| Formula | Case | Functional | Relative enthalpy ΔH vs. the Cmce polymorph [meV atom⁻¹] |
|---|---|---|---|
| gray As | optimized at 2 GPa from an initial R-3m cell | optB88-vdW | -35.22 |